At the scalar-relativistic r²SCAN level, an isolated pair of neutral H and Pt atoms (lowest electronic state found) shows a highest occupied orbital eigenvalue εH at 0.7 Å of -6.44 eV, a highest occupied orbital eigenvalue εH at 0.8 Å of -6.37 eV, a highest occupied orbital eigenvalue εH at 0.9 Å of -6.30 eV, a highest occupied orbital eigenvalue εH at 1 Å of -6.23 eV, a highest occupied orbital eigenvalue εH at 1.1 Å of -6.16 eV and a highest occupied orbital eigenvalue εH at 1.2 Å of -6.11 eV.
According to scalar-relativistic r²SCAN, a free pair of neutral copper and selenium atoms (lowest electronic state found) has a highest occupied orbital eigenvalue εH at 0.6 Å of -2.20 eV, a highest occupied orbital eigenvalue εH at 0.7 Å of -2.14 eV, a highest occupied orbital eigenvalue εH at 0.8 Å of -5.60 eV, a highest occupied orbital eigenvalue εH at 0.9 Å of -6.26 eV, a highest occupied orbital eigenvalue εH at 1 Å of -6.55 eV and a highest occupied orbital eigenvalue εH at 1.1 Å of -6.15 eV.